cubic ordered ZnSe₀.₂₅S₀.₇₅ in P4̄3m, No. 215, antimony atom occupying a zinc lattice site, an ordered alloy
functional: r2SCAN with HSE06 band edges
remark: the host's gap may be too narrow
ε(+2/+1) − E_v: 0.37 eV
E_c − ε(+2/+1): 2.66 eV
ε(+1/0) − E_v: 2.08 eV
E_c − ε(+1/0): 0.96 eV
ε(0/−1) − E_v: 2.71 eV
E_c − ε(0/−1): 0.32 eV

2H-WS₂ in P6₃/mmc, No. 194, molybdenum interstitial
functional: DD-RSH-CAM
remark: a lower state may be missing; less sure for a partly filled d or f shell; a charge may not be stable; this method missed its lab check
ε(+3/+2) − E_v: 0.01 eV
E_c − ε(+3/+2): 1.61 eV
ε(0/−1) − E_v: 1.39 eV
E_c − ε(0/−1): 0.23 eV

rock-salt PbSe in Fm-3m, Li on Pb's site
functional: r2SCAN+rVV10 with HSE06 band edges + a hydrogenic model with r2SCAN's band mass
remark: spin-orbit coupling matters here, and is left out; this method missed its lab check
ε(0/−1) − E_v: 0.00 eV
E_c − ε(0/−1): 0.72 eV

alpha-Al₂O₃ in R3̄c, No. 167, carbon–germanium complex (C_O–Ge_Al), in its lowest form at each charge
functional: r2SCAN
remark: not checked against measurements
ε(+1/0) − E_v: 2.00 eV
pressure coefficient of the energy separation from the VBM up to the (+1/0) level: 1 meV/GPa
d[E_C − ε(+1/0)]/dP: 49 meV/GPa

α-quartz GeO₂ in P3₁21, No. 152, lithium atom occupying a germanium lattice site
functional: DD-RSH-CAM
remark: the host's gap may be too wide
ε(−2/−3) − E_v: 6.79 eV
E_c − ε(−2/−3): 1.59 eV

ZnO, carbon atom occupying an oxygen lattice site, net spin 2 μB at charge 0 and 1 μB at charge -1
functional: HSE06
ε(0/−1) − E_v: 2.20 eV
E_c − ε(0/−1): 0.35 eV

m-HfO₂, magnesium–scandium complex (Mg_Hf–Sc_Hf), in its lowest form at each charge
functional: r2SCAN
remark: the pair may not be bound; its two charges lie on unlike sites or axes; not checked against measurements
ε(−1/−3) − E_v: 0.79 eV
pressure coefficient of the energy separation from the VBM up to the (-1/-3) level: 13 meV/GPa
d[E_C − ε(-1/-3)]/dP: -7 meV/GPa

ScAl7N8 in Cm, interstitial P, an ordered alloy
functional: HSE06
remark: a lower state may be missing; the host's gap may be too narrow; this method missed its lab check
ε(+3/0) − E_v: 2.39 eV
E_c − ε(+3/0): 2.96 eV

ferroelectric LiTaO3 in R3c, Fe on Ta's site
functional: HSE06
remark: less sure for a partly filled d or f shell; a charge may not be stable; an unsure finite-size correction; the carriers may be the host's own; the host's gap is unsure; this method missed its lab check
ε(+5/+4) − E_v: 0.15 eV
E_c − ε(+5/+4): 5.28 eV

tetragonal ordered Ga₀.₅Al₀.₅Sb in P4̄m2, No. 115, molybdenum atom occupying an aluminum lattice site, an ordered alloy
functional: DD-RSH-CAM
remark: spin-orbit coupling matters here, and is left out; less sure for a partly filled d or f shell
ε(+1/0) − E_v: 0.46 eV
E_c − ε(+1/0): 0.71 eV
ε(0/−1) − E_v: 0.89 eV
E_c − ε(0/−1): 0.27 eV

substitutional Hf on the Se site in freestanding 2H-MoSe₂ monolayer
functional: HSE06
remark: such values missed their lab check
ε(+1/0) − E_v: 0.22 eV
E_c − ε(+1/0): 1.76 eV
position of the +1/0 defect transition level relative to E_vac: -5.51 eV

luzonite-type Ga₀.₇₅Al₀.₂₅As, antimony atom occupying an aluminum lattice site, an ordered alloy
functional: DD-RSH-CAM
remark: a charge may not be stable
ε(0/−1) − E_v: 1.82 eV
E_c − ε(0/−1): 0.07 eV

zinc-blende CdTe in F-43m, Sc on Cd's site
functional: DD-RSH-CAM + a hydrogenic model with r2SCAN's band mass
remark: spin-orbit coupling matters here, and is left out; less sure for a partly filled d or f shell; this method missed its lab check
ε(+1/0) − E_v: 1.95 eV
E_c − ε(+1/0): 0.01 eV

cubic BN, hydrogen interstitial, net spin 0 μB at charge +1 and 1 μB at charge 0
functional: DD-r2SCAN
ε(+1/0) − E_v: 4.30 eV
E_c − ε(+1/0): 2.38 eV

Co_i in a-C:H with 36 at.% H, mean over cells' lowest sites
functional: r2SCAN+rVV10 on r2SCAN geometries
remark: not checked against measurements; the glass is a bond-switching model; charge or spin leaves the guest in some cells
ε(+1/0) − E_v: 0.40 eV
ε(0/−1) − E_v: 1.94 eV

zinc blende BP, cadmium atom occupying a boron lattice site
functional: r2SCAN with HSE06 band edges
remark: not converged with the cell's size; this method missed its lab check
ε(+1/0) − E_v: 0.42 eV
E_c − ε(+1/0): 1.54 eV
ε(0/−1) − E_v: 0.93 eV
E_c − ε(0/−1): 1.03 eV